DFT results

| Crystal | System | Method | Result |
|---|---|---|---|
| Si(100)(2×1) with two Cl atoms per dimer (one on each Si) | etch step (*Si)2(*SiCl)Si• + NF3(g) → (*Si)2(*SiCl)SiF + NF2(g) (the dangling bond taking F from NF3), lateral cell size: 1.18 nm² | r²SCAN+rVV10 | length of the new silicon–fluorine bond in the reaction product 1.60 Å |
| α-cristobalite SiO2(101) with mixed OSiMe3/OH termination (2.4 and 2.4 nm⁻², respectively) | etch step (*O)Si(CH3)3 + HF(g) + H2O(g) → (*O)SiF(CH3)2 + CH4(g) + H2O(g) (HF replacing CH3, with H2O as the proton's relay), in-plane supercell area: 1.63 nm2 | r²SCAN+rVV10 | r(Si–F) for the newly formed bond, product 1.60 Å |